Task: estimate the DFT-PBEsol result for MnVAs2Br2 in Pm (+4.5% shear strain between [010] and [001]) (remark: doubtful).
Answer: density of states N(E) averaged over approximately EF ± 0.2 eV 0.415 states/eV per atom and spin polarisation of the electronic states near the Fermi level 7.17 %

Q: What does DFT-PBEsol give for HgMnTe2 in P-3m1 (on the lattice of CdMnTe2)?
A: The density of states N(E) averaged over approximately EF ± 0.2 eV is 0.575 states/eV per atom, the Fermi velocity averaged over the Fermi surface is 4.535 10⁵ m/s, the spin polarisation of the electronic states near the Fermi level is 18.47 % and the maximum atom-resolved spin moment is 3.496 μ_B.

Task: estimate the LDA (VWN) result for NiAg in P4/mmm, No. 123 ([001] axis strained uniaxially by +1.2%).
Answer: density of states N(E) averaged over approximately EF ± 0.2 eV 1.488 states/eV per atom, Fermi velocity averaged over the Fermi surface 2.514 10⁵ m/s, spin polarisation of the electronic states near the Fermi level -47.68 % and maximum atom-resolved spin moment 0.249 μ_B

Task: estimate the DFT-PBE result for OsNbLi2O6 in R3, No. 146 (biaxial ε∥ = -0.8%, (0001) plane).
Answer: density of states N(E) averaged over approximately EF ± 0.2 eV 0.372 states/eV per atom, spin polarisation of the electronic states near the Fermi level 43.12 %, maximum atom-resolved spin moment 1.536 μ_B, E(ε) − E(0) 1.157 meV per atom and mean in-plane stress (negative in compression) -1.733 GPa

Task: estimate the DFT-PBEsol result for B2 RuV in Pm-3m, No. 221.
Answer: density of states N(E) averaged over approximately EF ± 0.2 eV 1.533 states/eV per atom, Fermi velocity averaged over the Fermi surface 3.140 10⁵ m/s, G_VRH 85.44 GPa, E_VRH 232.4 GPa, elastic stiffness c11 356.9 GPa and elastic stiffness c12 236.8 GPa

Q: What does DFT-PBEsol give for AgNiCu2 in F-43m, No. 216 (P = 10 GPa)?
A: The density of states N(E) averaged over approximately EF ± 0.2 eV is 0.417 states/eV per atom and the Fermi velocity averaged over the Fermi surface is 6.261 10⁵ m/s.

Q: What does DFT-r2SCAN give for CdPbSeTe in Amm2, No. 38?
A: The density of states N(E) averaged over approximately EF ± 0.2 eV is 0.089 states/eV per atom.

Q: What does WC give for a sheet of Zr2SSe2Te (remark: doubtful)?
A: The density of states N(E) averaged over approximately EF ± 0.2 eV is 0.121 states/eV per atom.